Within r²SCAN+rVV10, the reaction Ru(EtCp)2 → Ru(EtCp)* + EtCp* (Ru(EtCp)2 = bis(ethylcyclopentadienyl)ruthenium) at a full inhibitor layer of trichloro(propyl)silane (bound by Si(nPr)Cl3 → SiC3H7Cl2* + Cl*; 2.0 per nm²), less one molecule per cell, on bare (111) face of copper (lateral cell area: 1.48 nm²) (remark: an unconfirmed saddle; the inhibitors move aside, over an unknown barrier) is found to have a shortest of 5 reacting Ru–C distances in the TS geometry of 2.12 Å, a TS Ru–C distance (reacting, longest of 5) of 3.01 Å, a reacting Ru···Cu separation at the transition state of 2.95 Å and a reacting C···Cu separation at the transition state of 2.17 Å. Within r²SCAN+rVV10, the reaction Ru(tmm)(CO)3 → Ru(tmm)(CO)2* + CO* (Ru(tmm)(CO)3 = tricarbonyl(trimethylenemethane)ruthenium) at a full inhibitor layer of trimethoxy(propyl)silane (bound by Si(nPr)(OMe)3 → SiC5H13O2* + CH3O*; 1.7 per nm²), less one molecule per cell, on pristine TiN(100) (lateral cell area: 1.78 nm²) is found to have a reacting Ru···C separation at the transition state of 2.90 Å and a reacting C···Ti separation at the transition state of 2.25 Å. The reaction Ru(dmbd)(CO)3 → Ru(dmbd)(CO)2* + CO* (Ru(dmbd)(CO)3 = tricarbonyl(2,3-dimethylbutadiene)ruthenium) at a full inhibitor layer of pyridine (bound by pyridine → pyridine*; 2.5 per nm²), less one molecule per cell, on bare (0001) face of ruthenium (lateral cell area: 1.57 nm²) was studied in r²SCAN+rVV10 (remark: an unconfirmed saddle), where its d_short(Ru-C) of the reacting pairs at the TS equals 2.28 Å, its d_long(Ru-C) of the reacting pairs at the TS equals 2.44 Å and its reacting Ru-Ru distance at the TS equals 2.77 Å.